Calculated properties

Within PBEsol ΔSCF on r2SCAN geometries, an added Al atom (bonded to 1 O at 1.84 Å and 4 N at 2.03 to 2.12 Å; 0.4 Å outside the electrode's outer plane) at Al on Ti's site (0.4 Å outside the electrode's outer plane) in a stack of monoclinic HfO2(010) sandwiched between TiN(001) electrodes (remark: atoms' shifts narrowly missed their lab check; one small model of the interface; the stack has a lower, rebuilt form; the oxide's binding energies are probably too high) is found to have an Al 2p BE (vs. EF, calibrated to one measured line) of 74.63 eV.
Within HSE06 + Boltzmann transport with a constant mean free path, S3 Ta1 (C2/m) (r2SCAN-relaxed structure, b < c < a) (remark: not checked against measurements; without dispersion, so weakly bound layers or chains may lie too far apart) is found to have a Δρ⊥/ρ0 (orbital, averaged over three axes, Bλ = 100 T·nm) of 2.2 %, a Δρ⊥/ρ0 (orbital, averaged over three axes, Bλ = 1000 T·nm) of 110 %, a three-axis-averaged longitudinal orbital magnetoresistance at Bλ = 100 T·nm of 2.1 % and a three-axis-averaged longitudinal orbital magnetoresistance at Bλ = 1000 T·nm of 62 %.